DFT results

We ran PBEsol on Zn4SiGe3O12 (Cm) (remark: doubtful: the cell and its end members may not have kept one structure) and found that its ΔH_mix relative to ZnSiO3 (Ibam) and ZnGeO3 (Ibam) is 2.897 meV per atom.